First-principles data

Formula  Symmetry  Case  Theory  Remark  Result
intermetallic VW3Cr4  P4/mmm  -  r2SCAN+rVV10  -  density of states within about 0.2 eV of the Fermi level 0.562 states/eV per atom
SrRuSi2  P21/m  (010) surface, 8.1 Å film  r2SCAN  -  density of states within about 0.2 eV of the Fermi level 0.581 states/eV per atom
ordered ZrSe0.75Te1.25  Pm  atomically thin sheet, 1 layer  LDA  -  density of states within about 0.2 eV of the Fermi level 0.226 states/eV per atom
titanium zinc oxide Ti3Zn2O  P4132  (001) surface plane, 8.4 Å film  HISS  -  density of states within about 0.2 eV of the Fermi level 0.376 states/eV per atom
intermetallic RuCo2Ni2Al5  Cm  (11-20) surface plane, 8.1 Å film  r2SCAN  -  density of states within about 0.2 eV of the Fermi level 0.375 states/eV per atom; spin polarisation near the Fermi level -9.03 %; largest spin moment on one atom 1.384 μB
epsilon-W2C  -  (11-20) surface plane, 5.2 Å film  r2SCAN  -  density of states within about 0.2 eV of the Fermi level 0.493 states/eV per atom
Ti2NbSn  Cmcm  (110) surface, 10.4 Å film  r2SCAN  -  density of states within about 0.2 eV of the Fermi level 0.937 states/eV per atom
intermetallic BaPtZnIn  R3m  (11-20) surface plane, 9.0 Å film  HISS+SOC  doubtful  density of states within about 0.2 eV of the Fermi level 0.497 states/eV per atom
TiWSi4  C2/m  (100) surface, 13.6 Å film  r2SCAN  -  density of states within about 0.2 eV of the Fermi level 0.481 states/eV per atom
intermetallic YScIr  P-62m  (10-10) surface plane, 12.2 Å film  PBEsol  -  density of states within about 0.2 eV of the Fermi level 1.022 states/eV per atom
intermetallic LiCaSn  P-6m2  -  WC  -  density of states within about 0.2 eV of the Fermi level 0.382 states/eV per atom
intermetallic Ca6AgGa5  Cmmm  (100) surface plane, 7.7 Å film  BEEF-vdW  doubtful: the cells may differ in a second way, such as a distortion that only some of them made, so their differences needn't come from the stated change  density of states within about 0.2 eV of the Fermi level 0.691 states/eV per atom
intermetallic Mn2PtPd  Pmmm  (110) surface plane, 8.9 Å film  BLYP  not the ground state  density of states within about 0.2 eV of the Fermi level 0.466 states/eV per atom; spin polarisation near the Fermi level -14.80 %; largest spin moment on one atom 3.903 μB
lanthanum cobalt aluminum silicide La3CoAl3Si2  P-62m  (10-10) surface plane, 6.1 Å film  HSE06  -  density of states within about 0.2 eV of the Fermi level 0.537 states/eV per atom
intermetallic PdCu2Al  F-43m  (110) surface plane, 4.2 Å film  TM  -  density of states within about 0.2 eV of the Fermi level 0.387 states/eV per atom
intermetallic CaAuZn3  I4mm  (100) surface plane, 4.1 Å film  WC  doubtful  density of states within about 0.2 eV of the Fermi level 0.467 states/eV per atom
intermetallic CrIr2Rh  Ama2  -  MS-B86bl  -  density of states within about 0.2 eV of the Fermi level 0.782 states/eV per atom; spin polarisation near the Fermi level 39.39 %; largest spin moment on one atom 1.699 μB
barium palladium germanide BaPdGe3  I4mm  (100) surface plane, 4.5 Å film  HSE06  -  density of states within about 0.2 eV of the Fermi level 0.466 states/eV per atom
intermetallic GdCuGa3  I4mm  -  r2SCAN  -  density of states within about 0.2 eV of the Fermi level 0.233 states/eV per atom; spin polarisation near the Fermi level -12.79 %; largest spin moment on one atom 6.835 μB
intermetallic La2Ir  -  thin (10-10)-oriented layer, about 11 Å thick, with Lu for the outermost La  TM  -  density of states within about 0.2 eV of the Fermi level 0.738 states/eV per atom
intermetallic CoPt6Ni5  Cmmm  (010) surface plane, 5.7 Å film  r2SCAN  -  density of states within about 0.2 eV of the Fermi level 1.108 states/eV per atom; spin polarisation near the Fermi level -66.08 %; largest spin moment on one atom 2.241 μB
Ta3TiC4  R-3m  (11-20) surface, 4.7 Å film  PBEsol  -  density of states within about 0.2 eV of the Fermi level 0.630 states/eV per atom
intermetallic YPdGa2  Cmcm  (010) surface plane, 10.0 Å film  HSE06  -  density of states within about 0.2 eV of the Fermi level 0.360 states/eV per atom
D019 WIr3  P63/mmc  -  r2SCAN+rVV10  -  density of states within about 0.2 eV of the Fermi level 0.510 states/eV per atom
intermetallic Sc4RuCu2Ga  R-3m  (10-10) surface plane, 6.6 Å film  PBEsol  -  density of states within about 0.2 eV of the Fermi level 0.745 states/eV per atom
tantalum niobium chromium nitride Ta2Nb2CrN5  I4mm  -  r2SCAN  not the ground state  density of states within about 0.2 eV of the Fermi level 0.376 states/eV per atom; spin polarisation near the Fermi level 6.97 %; largest spin moment on one atom 2.644 μB
intermetallic CaPtAl  Pbcm  (010) surface plane, 15.1 Å film  PBEsol  -  density of states within about 0.2 eV of the Fermi level 0.395 states/eV per atom
strontium gallium antimonide SrGaSb  Pnma  (100) surface plane, 12.1 Å film  r2SCAN  -  density of states within about 0.2 eV of the Fermi level 0.373 states/eV per atom
MnPt3Cu  Cmcm  (001) surface, 7.7 Å film  r2SCAN+rVV10  not the ground state  density of states within about 0.2 eV of the Fermi level 0.635 states/eV per atom; spin polarisation near the Fermi level 13.49 %; largest spin moment on one atom 4.354 μB
intermetallic Mg2AuAg  Fm-3m  (110) surface plane, 9.2 Å film  r2SCAN+D3(BJ)-ATM+SOC  -  density of states within about 0.2 eV of the Fermi level 0.333 states/eV per atom
zirconium titanium tin selenide ZrTi2SnSe8  C2/m  atomically thin sheet, 2 layers  LDA  doubtful: the cells may differ in a second way, such as a distortion that only some of them made, so their differences needn't come from the stated change  density of states within about 0.2 eV of the Fermi level 0.202 states/eV per atom
intermetallic Ti3Ni  -  thin (001)-oriented layer, about 8 Å thick  HISS  -  density of states within about 0.2 eV of the Fermi level 0.831 states/eV per atom